| crystal | space group | functional | alloy formation enthalpy from the I-42m parent compounds ZnGa2SiAs4 and ZnGa2SiP4 [meV atom⁻¹] |
|---|---|---|---|
| As2 Ga2 P2 Si1 Zn1 | Fmm2 | SCAN+rVV10 | 8.533 |